Computed values

Compound; Symmetry; Case; Theory; Result
WMoSSe3; Pmn21; -; rVV10; "lattice constant a 3.318 Å; lattice constant b 5.746 Å; lattice constant c 13.01 Å"
monoclinic Sn2Ge2C; Cm; In atom occupying a Sn lattice site (site 2 of 4), 8.33% In; DFT (r2SCAN); density of states within about 0.4 eV of the Fermi level 0.107 states/eV per atom